First-principles data

r2SCAN+rVV10 predicts that a free-standing (111) film of 6 cation layers cut from polar orthorhombic (Pca21) ZrO2 (polar axis c, with 1 × (OH⁻ added on the positive face and H⁺ added on the negative face), doped with 1 Ge for Zr per 46 Å² cell, dopants in the outermost cation layer at the polarization's positive face) (remark: not checked against measurements) has an average ECN of Ge of 4.8, an average Ge–ligand distance in the first coordination shell of 1.856 Å, a mean Bader charge qB of germanium of 2.45 e and a bond-vector change averaged over bonds far from the dopants of 0.01 Å.